DFT results

Within r2SCAN+rVV10, BiScSnO5 (C2/c) is found to have a mean atomic volume of 13.1 Å^3/atom.